Simulation summary

* beryllium cadmium telluride Be3CdTe4 (P-43m): GGA-PBEsol lowest ω_opt(Γ) (< 0 if imaginary) 62.21 cm-1
* SeAt (P-1): DFT-LDA (remark: doubtful: it relaxed to a cell whose proportions differ from the given one's by over 8%) lowest ω_opt(Γ) (< 0 if imaginary) 37.84 cm-1
* La-Sn-Ga compound La3Sn2Ga (P-3m1): GGA-PBEsol lowest ω_opt(Γ) (< 0 if imaginary) 43.66 cm-1
* Ta2Li (P21/m): HSE lowest ω_opt(Γ) (< 0 if imaginary) 56.40 cm-1
* titanium manganese rhodium germanide TiMnRhGe (F-43m): HISS lowest ω_opt(Γ) (< 0 if imaginary) 226.3 cm-1
* Heusler HfPd2Sn (Fm-3m): BEEF-vdW lowest ω_opt(Γ) (< 0 if imaginary) 94.41 cm-1
* L21 TiFe2Ge: DFT-LDA lowest ω_opt(Γ) (< 0 if imaginary) 260.8 cm-1
* cadmium tin selenide CdSnSe2 (P4/mmm), lattice fixed to that of PbSnSe2: GGA-PBEsol lowest ω_opt(Γ) (< 0 if imaginary) -50.32 cm-1
* Hf2Pt2AlSb (I-42d): GGA-PBEsol lowest ω_opt(Γ) (< 0 if imaginary) 94.15 cm-1
* chalcopyrite MgSiAs2, applied [001]–[100] shear of +5.4%: r²SCAN lowest ω_opt(Γ) (< 0 if imaginary) 85.70 cm-1, mean clamped-ion dielectric constant 8.780, long-wavelength index of refraction (isotropic average) 2.963
* K2CdZnF6 (Fm-3m): HSE lowest ω_opt(Γ) (< 0 if imaginary) -67.72 cm-1
* calcium nickel silicide CaNi2Si (Pmmn): r²SCAN lowest ω_opt(Γ) (< 0 if imaginary) 96.09 cm-1